r2SCAN meta-GGA gives Ge substituting for Si in Sc3Zn4Si2 [P31m] (1 in 6) an energy of substitution of -0.09 eV.

HSE06 hybrid DFT gives a (001) slab of LaAuIn (thickness ≈ 12 Å, indices referred to the ordered cell, Ca substituted for the outermost La) an electronic density of states near the Fermi level (within about 0.2 eV) of 0.574 states/eV per atom.

optB86b-vdW gives Ga incorporated on the Mg sublattice (next to 3 S and 1 Te) in ordered Mg<sub>0.25</sub>Zn<sub>0.75</sub>S<sub>0.5</sub>Te<sub>0.5</sub> [P3m1] (1 in every 6 substituted) a theoretical E<sub>LUMO</sub> − E<sub>HOMO</sub> of 0.000 eV.

r2SCAN+SOC gives the WMo<sub>8</sub> (101) surface [I4/mmm] (8.9 Å thick film) a theoretical band gap of 0.00 eV.

HISS gives the Cs<sub>3</sub>F<sub>2</sub>Cl (10-10) surface [P-3m1] (15.2 Å thick film) a theoretical smallest direct gap of 5.942 eV.

MGGAC gives Er incorporated on the Hf sublattice in CdI2-type HfS<sub>2</sub> (1 in every 9 substituted) (remark: doubtful) a total magnetization of the cell of 2.97 μ_B and a largest atomic spin magnetic moment of 2.967 μ_B.

DFT (PBEsol) gives P substituting for B in cubic BAs [F-43m] (1 in 27) (remark: doubtful) an energy of substitution of 3.03 eV.

DFT (PBEsol) predicts that the α-TeO<sub>2</sub> (101) surface [P4<sub>1</sub>2<sub>1</sub>2] (4.1 Å thick film) has a surface formation energy of 0.27 J/m2.